Calculated properties

c-In2O3, Mo–N complex (Mo_In–N_O), charge +1, spin 1/2, on the In site with 6 O at a mean 2.19 Å, about C1 symmetry, nucleus: In with 6 O at 2.17 to 2.25 Å, 3.44 Å from the atom with the most spin by PBEsol on HSE06 geometries (remark: not a gapped ground state in this method; the isotropic part lacks core polarization) => Fermi contact hyperfine parameter a of ¹¹⁵In 77.0 MHz, axial hyperfine parameter b for indium-115 (with A∥ = a + 2b) 0.74 MHz
zinc-blende InP (F-43m), Se on P's site next to a vacancy of P, charge +1, spin 1/2, about C1 symmetry, nucleus: In with 4 P at 2.55 to 2.57 Å, 8.4 Å from the atom with the most spin by r2SCAN on HSE06 geometries (remark: this charge is never the stable one; the isotropic part lacks core polarization; in a test radical the isotropic part was over 25% off the all-electron value) => Fermi contact hyperfine parameter a of ¹¹⁵In 114 MHz, axial hyperfine parameter b for indium-115 (with A∥ = a + 2b) 7.14 MHz